Simulation summary

At the DFT-PBEsol level, Ca2Ir3Pb (R-3m, #166) shows an a-axis length of 5.507 angstrom, a lattice constant c of 13.30 angstrom, a volumetric mass density of 12.32 g/cm^3, an avg. NN distance rNN of 2.879 angstrom and a mean bond length at the Ir site for 6-fold coordination of 2.745 angstrom.
At the v2-sregTM level, HfFe4Zn (F-43m, #216) shows a N(E) within ~0.4 eV of EF of 0.726 states/eV per atom, a spin polarization near the Fermi level of -17.06 % and a maximum local spin moment of 1.635 μB.
At the LAK level, HfZrSe2Te2 (P-3m1, #164) (2:2 superlattice) (remark: doubtful: it includes the strain energy of another functional's geometry) shows a heat of formation of -1.17 eV/atom.
At the DFT-HSE06 level, Sc6SiGeS4 (Pmmm, #47) (1:1 superlattice) shows a heat of formation of -1.70 eV/atom.